Calculated properties

Task: estimate the HSE06 result for tetragonal Pt10PbGeP2 (I4/mmm) (remark: doubtful: the cell and its end members may not have kept one structure).
Answer: energy of mixing from Pt5PbP and Pt5GeP in the P4/mmm structure 12.03 meV/atom